otherwise passivated Si(001)-(2×1):H surface, reaction CH3* + H* → CH4(g) (recombinative desorption) at facing atoms of two dimer rows (Si-CH3 and Si-H), 2.36 nm² cell | r2SCAN+rVV10 (remark: its k-points omit Γ, so the gap may be too wide) | energy of the slab's lowest unoccupied state relative to the vacuum level after reaction and removal of any gas-phase product: -3.91 eV